Task: estimate the r2SCAN+SOC result for holes in Ba2TiS4 in Pnma.
Answer: S at carrier concentration 1e+18 cm⁻³ and T = 300 K 556 μV/K, S at carrier concentration 1e+19 cm⁻³ and T = 300 K 361 μV/K, S at carrier concentration 1e+20 cm⁻³ and T = 300 K 195 μV/K and S at carrier concentration 1e+21 cm⁻³ and T = 300 K 95 μV/K

Task: estimate the r2SCAN meta-GGA result for orthorhombic BaB5O7F3 in Cmc21 (at T = 300 K).
Answer: frequency at 50% cumulative lattice thermal conductivity for 100 nm grains 182 cm⁻¹ and frequency at 90% cumulative lattice thermal conductivity for 100 nm grains 605 cm⁻¹